First-principles data

| formula | symmetry | system | functional | polycrystalline longitudinal sound velocity [km s⁻¹] | aggregate shear-wave velocity V_S [km s⁻¹] | Debye characteristic temperature from elastic data [K] |
|---|---|---|---|---|---|---|
| B20 PtAl | P213 | at 7.5 GPa | PET-OMAD-S (machine-learned potential) | 4.992 | 2.493 | 346.5 |
| O3-NaRhO2 | - | +2% biaxial strain parallel to (11-20) | PBEsol | 5.793 | 3.277 | 486.7 |